Calculated properties

1. Y2TlCl7 (space group R-3, no. 148): HSE06 hybrid DFT formation energy -2.16 eV/atom
2. PtIrHf (space group P63/mmc, no. 194): DFT (PBE) formation energy -0.86 eV/atom